Computed values

Compound & Symmetry & System & Method & Mean nearest-neighbour distance [Å] & Minimum distance from Pb to its nearest neighbors [Å] & Maximum first-shell Pb–neighbour separation r$_{max}$ [Å] \\
\hline
Mg2 Pb3 S2 Se3 & Imm2, no. 44 & +1.5% uniaxial strain along [100], other dimensions held & hybrid DFT (HSE06) & 2.790 & 2.849 & 3.239 \\